Simulation summary

formula  system  method  remark  reaction energy (from the separated reactants to the adsorbed products) [eV]  reaction energy (from the separated reactants to the separated products) [eV]
amorphous Al₂O₃ with 7.2 OH per 100 Å² of surface  reaction O-H* + Mo(MeCp)(CO)2(NO) → O-Mo(CO)2(NO)* + MeCpH (Mo(MeCp)(CO)2(NO) = dicarbonyl(methylcyclopentadienyl)(nitrosyl)molybdenum) at a full inhibitor layer of acetic acid (bound by AcOH + OH* → C2H3O2* + H2O; 5.4 per nm²), less one molecule per cell,, 1.11 nm² cell  rev-vdW-DF2//r2SCAN+rVV10  not checked against measurements; one patch of a glass that a learned potential made; the reference layer relaxed to a lower form; the slab has a lower form  1.63  2.07